First-principles data

At the r²SCAN ΔSCF on r²SCAN+rVV10 geometries level, a surface Zn atom (bonded to 4 O; 2.5 Å below the adsorbate-free surface's top heavy atom) beside the adsorbed product of the step O-H* + AlMe3 → O-AlMe2* + CH4 on a-InGaZnO₄ with OH coverage of 6.9 nm⁻² (adsorbed at an areal density of 0.86/nm²) (remark: its lab check passed, but had no case like this; one small patch, and a learned potential made the glass; the surface is metastable, as it has a lower form; the product may have lower forms) shows a Zn 2p3/2 binding energy shift relative to the substrate peak of 0.16 eV, an initial-state Zn 2p3/2 chemical shift referenced to the substrate signal of -0.06 eV and a Zn 2p3/2 core-level shift from the substrate line (final-state part only) of 0.22 eV.
According to r²SCAN ΔSCF on r²SCAN+rVV10 geometries, a surface Zn atom (bonded to 3 O, and to O of the adsorbate; 1.2 Å below the adsorbate-free surface's top heavy atom) beside reacted EtOH (split into C2H5O (on Zn) and H (on O)) on hydroxylated wurtzite ZnO(0001) with a bridging OH density of 5.6 × 10¹⁴ cm⁻² (adsorbed at an areal density of 0.92/nm²) (remark: the slab has an unscreened polarization field; the slab's own field lowers the top's lines by roughly 0.2 eV against the substrate's; other products may be lower) has a Zn 2p3/2 binding energy shift relative to the substrate peak of 0.10 eV and an initial-state Zn 2p3/2 chemical shift referenced to the substrate signal of -0.08 eV.
At the r²SCAN ΔSCF on r²SCAN+rVV10 geometries level, a Zn atom (bonded to 2 C, and to 4 Mo of the surface) of intact adsorbed ZnEt2 on adsorbate-free Mo (110) facet (adsorbed at an areal density of 0.89/nm²) (remark: not checked against measurements; at best metastable, as a reacted form is lower) shows a core-level Zn 2p3/2 binding-energy shift (relative to Zn bonded to 2 C in gaseous ZnEt2, after adding the adsorbate-free surface's work function) of -2.61 eV, an initial-state part of the Zn 2p3/2 shift (relative to Zn bonded to 2 C in gaseous ZnEt2, after adding the adsorbate-free surface's work function) of 0.78 eV and a final-state (screening) part of the Zn 2p3/2 shift (relative to Zn bonded to 2 C in gaseous ZnEt2, after adding the adsorbate-free surface's work function) of -3.39 eV.
At the r²SCAN ΔSCF on r²SCAN+rVV10 geometries level, a Zn atom (in CH3Zn; bonded to C, and to 3 Ir of the surface) of reacted ZnMe2 (split into CH3Zn (on Ir) and CH3 (on Ir)) on Ir(111) surface with a 1/4 ML (2×2) oxygen overlayer in fcc hollow sites (adsorbed at an areal density of 0.98/nm²) (remark: not checked against measurements; other products may be lower) shows a core-level Zn 2p3/2 binding-energy shift (relative to Zn bonded to 2 C in gaseous ZnMe2, after adding the adsorbate-free surface's work function) of -2.09 eV, an initial-state part of the Zn 2p3/2 shift (relative to Zn bonded to 2 C in gaseous ZnMe2, after adding the adsorbate-free surface's work function) of 0.89 eV and a final-state (screening) part of the Zn 2p3/2 shift (relative to Zn bonded to 2 C in gaseous ZnMe2, after adding the adsorbate-free surface's work function) of -2.98 eV.